a-SiO2 (4.1 OH/nm²), reaction O-H* + RuO4 → O-RuO3(OH)* at a full inhibitor layer of acetic acid (bound by AcOH + OH* → C2H3O2* + H2O; 3.4 per nm²), 1.45 nm² cell by r²SCAN+rVV10 (remark: one patch of a glass that a learned potential made; the slab has a lower form) -> reacting H-O distance at the transition state (shorter of two) 1.08 Å, reacting H-O distance at the transition state (longer of two) 1.37 Å, reacting Ru-O distance at the transition state 2.39 Å